When a 2D slab of Y<sub>4</sub>C<sub>4</sub>I<sub>3</sub>Br is calculated with PET-OMAD-S (machine-learned potential), the E<sub>mix</sub> (reference: YCBr and YCI sheets of the same type) is 1.039 meV atom⁻¹.